Computed values

## Zr3WIn2C2 (P3m1, No. 156)
r²SCAN results
resistivity from phonons at 300 K (in the basal plane): 32.54 μΩ cm
resistivity from phonons at 300 K (along c): 138.3 μΩ cm
electrons' mean free path at 300 K: 11.23 nm

## YAu4Ag2 (I4/mmm)
r²SCAN results
resistivity from phonons at 300 K (in the basal plane): 25.30 μΩ cm
resistivity from phonons at 300 K (along c): 27.58 μΩ cm
electron-phonon coupling constant λ: 0.540
electrons' mean free path at 300 K: 5.981 nm